Formula	Symmetry	Case	Theory	Remark	Defect formation energy [eV]
ordered Ge₀.₈₇₅Si₀.₁₂₅	R3, no. 146	neutral vacant Ge site (Va_Ge) (site 2 of 3), 32-atom simulation cell, Si-rich chemical potentials	PET-OMAD-S (machine-learned potential)	-	1.22
La₂LuYO₆	Pm, no. 6	neutral vacant La site (Va_La) (site 1 of 2), vs. pure elements, 30 atoms/cell	SevenNet-l3i5 (machine-learned potential)	-	11.61
W₂MoCrN₄	P3m1, no. 156	neutral vacant W site (Va_W) (site 1 of 2), vs. pure elements, 32 atoms/cell	DFT (PBE)	doubtful	0.23
CdZn2Se3	P63mc	neutral Cd vacancy, 48-atom cell, from the pure elements	vdW-DF-cx	doubtful: it includes the strain energy of another functional's geometry	2.52
B2 CoFe	Pm-3m	neutral Fe vacancy, 32-atom cell, Co-rich	DFT (PBEsol)	-	1.67
Al2PAs	R-3m	neutral Al vacancy, 52-atom cell, from the pure elements	DFT (PBE)	doubtful	1.43
C15 ZrMo₂	-	neutral vacant Mo site (Va_Mo), 24-atom simulation cell, Mo-rich chemical potentials	DFT (PBE)	-	3.34
β-AlF₃	-	neutral vacant Al site (Va_Al) (site 2 of 2), 24-atom simulation cell, F-rich chemical potentials	SevenNet-0 (machine-learned potential)	-	3.44